DFT results

Crystal  Space group  System  Theory  Remark  Surface energy [J/m2]
TiNb2HfO8  #44  (1 0 0) slab, thickness t = 10.1 Å  SCAN+rVV10  doubtful: it includes the strain energy of another functional's geometry  1.07
CaZrNi2Sb2  R3m  (11-20) surface, 6.5 Å film  SevenNet-l3i5 (machine-learned potential)  -  1.03
Al3In2P3Sb2  #160  (11-20) slab, thickness t = 4.2 Å  PET-OMAD-S (machine-learned potential)  -  0.52
BaRh2Zn  R-3m  (11-20) surface, 11.1 Å film  MACE-MPA-0 (machine-learned potential)  -  0.94